Simulation summary

With r2SCAN+rVV10, we obtain for (In, H) co-doped anatase TiO₂ (2 In_Ti + 2 H_i in 8 f.u.) (space group P1, fully optimized lattice, most stable atomic arrangement found, axes referred to ideal anatase with a ≤ b) (remark: not checked against measurements; includes local shifts around the defects) a mean Ti polar displacement along the a axis of 0.014 Å, a b component of the average Ti polar displacement of 0.035 Å, an average polar displacement of Ti along c of 0.037 Å and an ionic polarization calculated from formal charges of 2.9 μC/cm².
Calculations on BaTiO₃ perovskite (coherent (001) layer, biaxial misfit strain u_m = +2%, Amm2 phase, pseudo-cubic axes ordered a ≤ b) with r2SCAN+rVV10 (remark: not checked against measurements) yield a mean Ti polar displacement along the a axis of 0.161 Å, a b component of the average Ti polar displacement of 0.161 Å and an average polar displacement of Ti along c of 0.000 Å.